Calculated properties

MS-B86bl run on BaSrHgP2 [Cmc2_1] finished: formation enthalpy = -0.9 eV/atom
DFT-LDA run on NiCo2Si2 [P3m1] finished: formation enthalpy = -0.5 eV/atom
mBEEF run on Cd3ZnSe4 [R3m] finished: formation enthalpy = -0.7 eV/atom
r²SCAN run on TaRh [P2_1/m] finished: formation enthalpy = -0.5 eV/atom
GGA-PBEsol run on Si2Sn [P4/nmm] finished: formation enthalpy = 0.2 eV/atom
DFT-LDA run on Sn2PbSiO8 [C2/m] finished: formation enthalpy = -2.0 eV/atom
r²SCAN run on RuB [P-6m2] finished: formation enthalpy = -0.4 eV/atom
r²SCAN-L run on Cu2HgGeS2Te2 [Fmm2] finished: formation enthalpy = -0.2 eV/atom